1. Ga2Ir2Y in P4/nmm, recoil-free γ-ray resonance absorption by iridium-193: DFT-r2SCAN mean isomer shift δ with respect to metallic iridium 0.50 mm/s